PtGe7SeTe7 (space group Cm, no. 8) | PBEsol | ΔH_f -0.10 eV/atom